DFT results

Crystal, Symmetry, System, Functional, Specific surface energy [J/m^2]
α-NaVO3, C2/c, "(001) surface, 5.6 Å film", CHGNet 0.3.0 (machine-learned potential), 0.29